Calculated properties

At the one-shot HSE06 on r2SCAN+rVV10 orbitals and geometries level, a polar o-phase (Pca21) Hf₀.₅Zr₀.₅O₂ (100) film with 4 layers of metal ions and vacuum on both sides (polar axis c, Hf and Zr in alternate planes, bare) (remark: not checked against measurements; it may have no barrier to the lower form; only metastable) shows an E_surf (mean of both faces) of 1.41 J/m^2 and a relative energy with the bulk monoclinic (P21/c) phase set to zero of 627.4 meV per cation. According to r2SCAN+rVV10, a free-standing (001) film of 6 cation layers cut from polar orthorhombic (Pca21) HfO2 (polar axis c, in-plane lattice relaxed, with areas as cut, with 1 × (OH⁻ added on the positive face and H⁺ added on the negative face) per 26 Å² cell) (remark: not checked against measurements) has an E_surf (mean of both faces, relative to the crystal and free H2O at 0 K) of 1.52 J/m^2, a ΔE vs. bulk m-phase (P21/c) and free H₂O at 0 K of 459.7 meV per cation and a relative energy of the parent bulk polymorph, referenced to bulk monoclinic P21/c of 44.8 meV per cation. At the r2SCAN on r2SCAN+rVV10 geometries level, a free-standing (-111) film of 5 cation layers cut from monoclinic (P21/c) ZrO2 (with 1 × (O added as a peroxide) on each face per 44 Å² cell) (remark: not checked against measurements) shows an E_surf (mean of both faces, relative to the crystal and free O2 at 0 K) of 1.22 J/m^2, a ΔE vs. bulk m-phase (P21/c) and free O₂ at 0 K of 338.8 meV per cation, an E_ads per O bound as peroxide (vs. bare film + O₂, negative if favorable) of 0.230 eV and an absolute value of the vacuum-level discontinuity across the film of 0.00 eV.